{"compound": "manganese tungstate", "space_group": "Cmcm", "system": "neutral interstitial hydrogen atom, 36-atom cell", "method": "r2SCAN+rVV10", "remark": "not the ground state", "net spin magnetic moment per cell [μ_B]": 29, "largest local magnetic moment (spin contribution) [μ_B]": 4.358}
{"compound": "KBPO4F", "space_group": "Cc", "system": "neutral P vacancy, 48-atom cell", "method": "PBEsol", "net spin magnetic moment per cell [μ_B]": 1, "largest local magnetic moment (spin contribution) [μ_B]": 0.404}
{"compound": "Ni2Y2O7", "space_group": "Fd-3m", "system": "neutral vacancy on the yttrium sublattice, 44-atom cell", "method": "r2SCAN+rVV10", "net spin magnetic moment per cell [μ_B]": 3, "largest local magnetic moment (spin contribution) [μ_B]": 0.442}
{"compound": "VTa2O6", "space_group": "P42/mnm", "system": "tantalum-site antimony, 1 in 8", "method": "r2SCAN0", "remark": "not the ground state", "net spin magnetic moment per cell [μ_B]": 10, "largest local magnetic moment (spin contribution) [μ_B]": 2.400}
{"compound": "ZnCaAsCl", "system": "chlorine-site selenium in a sheet, 1 in 8", "method": "r2SCAN", "remark": "doubtful: the moment doesn't fit the electron count, so bands are partly filled on this k-mesh", "net spin magnetic moment per cell [μ_B]": 0.555, "largest local magnetic moment (spin contribution) [μ_B]": 0.053}
{"compound": "Pd3MgO6", "space_group": "Cmmm", "system": "magnesium-site lithium, 1 in 4", "method": "PBEsol", "remark": "doubtful", "net spin magnetic moment per cell [μ_B]": 0.133, "largest local magnetic moment (spin contribution) [μ_B]": 0.015}
{"compound": "NiCo3BaO8", "space_group": "R-3m", "system": "nickel-site copper, 1 in 4", "method": "r2SCAN", "remark": "doubtful", "net spin magnetic moment per cell [μ_B]": 7}
{"compound": "aluminum nitride", "space_group": "F-43m", "system": "aluminum-site cobalt, 6.25% Co", "method": "PBEsol", "net spin magnetic moment per cell [μ_B]": 4, "largest local magnetic moment (spin contribution) [μ_B]": 2.614}
{"compound": "OsRb2F2Cl4", "space_group": "C2/m", "system": "neutral osmium antisite on the rubidium site, 36-atom cell", "method": "PBEsol", "net spin magnetic moment per cell [μ_B]": 7, "largest local magnetic moment (spin contribution) [μ_B]": 1.026}
{"compound": "barium hexafluorostannate", "space_group": "Fm-3m", "system": "neutral vacancy on the barium sublattice, 32-atom cell", "method": "MS-B86bl", "net spin magnetic moment per cell [μ_B]": 2, "largest local magnetic moment (spin contribution) [μ_B]": 0.226}
{"compound": "delafossite copper aluminum oxide", "space_group": "R-3m", "system": "copper-site lead, 6.25% Pb", "method": "r2SCAN+rVV10", "net spin magnetic moment per cell [μ_B]": 1, "largest local magnetic moment (spin contribution) [μ_B]": 0.073}
{"compound": "vanadium oxydifluoride", "space_group": "P21/c", "system": "oxygen-site nitrogen, 1 in 8", "method": "r2SCAN", "net spin magnetic moment per cell [μ_B]": 7, "largest local magnetic moment (spin contribution) [μ_B]": 0.825}
{"compound": "Ag2BeSiSe4", "space_group": "I-4", "system": "silver-site manganese (site 1 of 2), 6.25% Mn", "method": "PBEsol", "remark": "doubtful: the moment doesn't fit the electron count, so bands are partly filled on this k-mesh", "net spin magnetic moment per cell [μ_B]": 4.25, "largest local magnetic moment (spin contribution) [μ_B]": 3.790}
{"compound": "delafossite CuYO2", "space_group": "R-3m", "system": "copper-site niobium, 25% Nb", "method": "r2SCAN", "net spin magnetic moment per cell [μ_B]": 2}
{"compound": "SnSi6C7", "space_group": "R3", "system": "neutral vacancy on the silicon sublattice (site 2 of 2), 28-atom cell", "method": "PBEsol", "net spin magnetic moment per cell [μ_B]": 2, "largest local magnetic moment (spin contribution) [μ_B]": 0.404}
{"compound": "gallium vanadate", "space_group": "Pnc2", "system": "gallium-site silicon, 25% Si", "method": "PBEsol+U+SOC", "net spin magnetic moment per cell [μ_B]": 0.998, "largest local magnetic moment (spin contribution) [μ_B]": 0.981, "maximum magnitude of the site-projected orbital moment [μ_B]": 0.011}
{"compound": "LuH2Br", "system": "neutral vacancy on the bromine sublattice in a sheet, 32-atom cell", "method": "r2SCAN", "net spin magnetic moment per cell [μ_B]": 1, "largest local magnetic moment (spin contribution) [μ_B]": 0.048}
{"compound": "MnFrSb", "space_group": "P4/nmm", "system": "antimony-site silicon, 1 in 8", "method": "GAM", "net spin magnetic moment per cell [μ_B]": 0.986, "largest local magnetic moment (spin contribution) [μ_B]": 4.198}
{"compound": "Pb4Sn2SeTe5", "space_group": "P3m1", "system": "In substituting for Sn (next to 3 Se and 3 Te), 1 in 6", "method": "SOGGA", "remark": "doubtful: the moment doesn't fit the electron count, so bands are partly filled on this k-mesh", "net spin magnetic moment per cell [μ_B]": 0.777, "largest local magnetic moment (spin contribution) [μ_B]": 0.128}
{"compound": "Ca2BeN2", "space_group": "I4/mmm", "system": "O substituting for N, 1 in 10", "method": "PBEsol", "remark": "doubtful", "net spin magnetic moment per cell [μ_B]": 0.334, "largest local magnetic moment (spin contribution) [μ_B]": 0.008}
{"compound": "YVO4", "space_group": "I41/amd", "system": "Cr substituting for V, 1 in 8", "method": "BEEF-vdW", "net spin magnetic moment per cell [μ_B]": 0.997, "largest local magnetic moment (spin contribution) [μ_B]": 0.884}
{"compound": "GaIn6ScN8", "space_group": "C2/m", "system": "neutral interstitial nitrogen, 32-atom cell", "method": "PBEsol", "remark": "doubtful", "net spin magnetic moment per cell [μ_B]": 0.498, "largest local magnetic moment (spin contribution) [μ_B]": 0.086}
{"compound": "Zn2Cd4S5Te", "space_group": "P3m1", "system": "neutral vacancy on the zinc sublattice (next to 4 S), 36-atom cell", "method": "r2SCAN+rVV10", "remark": "doubtful: the moment doesn't fit the electron count, so bands are partly filled on this k-mesh", "net spin magnetic moment per cell [μ_B]": 1, "largest local magnetic moment (spin contribution) [μ_B]": 0.261}
{"compound": "SnPb3O6", "space_group": "R-3", "system": "lead-site indium (site 1 of 2), 16.7% In", "method": "r2SCAN+rVV10", "net spin magnetic moment per cell [μ_B]": 1, "largest local magnetic moment (spin contribution) [μ_B]": 0.119}
{"compound": "W2FeLiO8", "space_group": "C2/c", "system": "iron-site titanium, 1 in 4", "method": "r2SCAN", "remark": "not the ground state", "net spin magnetic moment per cell [μ_B]": 14, "largest local magnetic moment (spin contribution) [μ_B]": 3.897}
{"compound": "germanium-III", "system": "substitutional rhenium atom (site 1 of 2), 1 in 48", "method": "LDA", "remark": "doubtful: the moment doesn't fit the electron count, so bands are partly filled on this k-mesh", "net spin magnetic moment per cell [μ_B]": 0.745, "largest local magnetic moment (spin contribution) [μ_B]": 0.511}
{"compound": "MgZn2S3", "space_group": "Pmn21", "system": "Sb substituting for S (next to 1 Mg and 3 Zn), 1 in 12", "method": "LDA", "remark": "doubtful", "net spin magnetic moment per cell [μ_B]": 0.328, "largest local magnetic moment (spin contribution) [μ_B]": 0.148}
{"compound": "Al4Bi2O9", "space_group": "Pbam", "system": "aluminum-site titanium (6-fold site), 1 in 8", "method": "r2SCAN+D3(BJ)", "net spin magnetic moment per cell [μ_B]": 0.944, "largest local magnetic moment (spin contribution) [μ_B]": 0.627}
{"compound": "GeSiN2O", "space_group": "Pc", "system": "nitrogen-site carbon (site 1 of 4), 1 in 16", "method": "r2SCAN+D3(BJ)-ATM", "net spin magnetic moment per cell [μ_B]": 1, "largest local magnetic moment (spin contribution) [μ_B]": 0.487}
{"compound": "Cu3Li12Se2Br13", "space_group": "Cm", "system": "far pair", "method": "PBEsol", "remark": "doubtful: the moment doesn't fit the electron count, so bands are partly filled on this k-mesh", "net spin magnetic moment per cell [μ_B]": 0.840, "largest local magnetic moment (spin contribution) [μ_B]": 0.393}
{"compound": "WMo3Se8", "space_group": "P-6m2", "system": "P substituting for Se (site 3 of 4), 12.5% P", "method": "r2SCAN+D3(BJ)-ATM", "remark": "doubtful", "net spin magnetic moment per cell [μ_B]": 0.209, "largest local magnetic moment (spin contribution) [μ_B]": 0.069}
{"compound": "In2LaCsI6", "space_group": "R3", "system": "indium-site cadmium (site 1 of 2), 25% Cd", "method": "PBEsol", "remark": "doubtful: the moment doesn't fit the electron count, so bands are partly filled on this k-mesh", "net spin magnetic moment per cell [μ_B]": 0.777, "largest local magnetic moment (spin contribution) [μ_B]": 0.299}